First-principles data

[PBEsol] zinc-blende MgSe [F-43m]: calculated widest gap near the Fermi level = 2.524 eV, calculated gap between filled and empty levels = 2.524 eV [lab value: band gap 4.05 eV (zinc blende, 300 K)]